Compound  Symmetry  Case  Theory  Remark  Result
Ag2Hg2P2Se3S5  P1  -  PET-OMAD-S+D3(BJ) (machine-learned potential)  -  shear modulus (Hill average) 18.82 GPa; Young's modulus (Hill average) 49.58 GPa; highest zone-centre vibration of the computed cell 528.1 cm⁻¹; energy of mixing from AgHgPS4 and AgHgPSe4 in the Pc structure 0.646 meV/atom; Poisson's ratio (Hill average) 0.317; longitudinal speed of sound in a polycrystal 3.400 km/s
ordered Mg₀.₅Zn₀.₅Al₂O₄  R3m  -  HSE06+BSE  -  refractive index at 589 nm with excitons 1.778
Y₄BNS₂  P2/m  -  HSE06 hybrid DFT  -  density of states within about 0.2 eV of the Fermi level 0.145 states/eV per atom
Ta3Mn2Fe  P4/mmm  -  DFT (PBEsol)  -  density 14.17 g/cm³; mean distance to the nearest neighbour 2.615 Å; lattice constant a 3.030 Å; lattice constant c 9.044 Å; mean distance from the Ta site to its 8 nearest neighbours 2.620 Å
barium strontium ruthenium oxide (Ba₂SrRuO₆)  I4/m  -1.5% biaxial strain in the (001) plane  r2SCAN meta-GGA  not the ground state  net moment 0.20 μB per atom
Al₃GaIn₂As₄Sb₂  Cm  -  PET-OMat-S (machine-learned potential)  -  longitudinal speed of sound in a polycrystal 4.368 km/s; transverse speed of sound in a polycrystal 2.444 km/s; elastic Debye temperature 267.8 K
Ga₃Mg₆Si₂Ge  C2  -2.4% biaxial strain in the (001) plane, other dimensions held  DFT-LDA  -  calculated band gap 0.00 eV
titanium molybdenum boride (TiMo₃B₄)  Pmm2  -  HSE06 hybrid DFT  -  volume 10.1 Å³ per atom
titanium tungsten nitride (TiWN)  P31m  -  PBEsol+DMFT  -  largest lasting moment of a d shell in the paramagnet 0.065 μB; largest instantaneous moment of a d shell 1.520 μB; mass enhancement of the quasiparticles 1.114
K2BaSnI6  R3  -0.8% uniaxial strain along [11-20]  r2SCAN meta-GGA  without LO-TO splitting  top optical phonon 108 cm⁻¹
K2RuBr6  Fm-3m  -  SevenNet-l3i5 (machine-learned potential)  -  volume 32.5 Å³ per atom
ordered InP₀.₅As₀.₃₇₅Sb₀.₁₂₅  P3m1  -  PET-MAD-S 1.6+D3(BJ) (machine-learned potential)  -  energy of formation -0.31 eV per atom